With PBEsol, we obtain for La2RuAlO6 (P4/mmm) (at 3 GPa) a DOS within ~0.2 eV of EF of 0.347 states/eV per atom.
Calculations on InLiO (P4/mmm) (-1.5% biaxial strain in the (001) plane) with LDA yield a DOS within ~0.2 eV of EF of 0.138 states/eV per atom, an energy difference ΔE with respect to the unstrained lattice of 3.234 meV atom⁻¹ and a half-trace of the in-plane stress tensor (compression negative) of -2.938 GPa.
With PBE, we obtain for CrMoN2 (P6_3/mmc, hexagonal) (remark: doubtful) a DOS within ~0.2 eV of EF of 0.639 states/eV per atom.
Calculations on Zr2HfNb2N5 (R3m) with AM05 (remark: doubtful) yield a DOS within ~0.2 eV of EF of 0.312 states/eV per atom.